Calculated properties

At the DFT (PBEsol) level, Sr2P2S6 [P21/c] (element: P) shows a mean ³¹P NMR shielding constant of 170 ppm and a spread of ³¹P isotropic shieldings across sites of 0 ppm.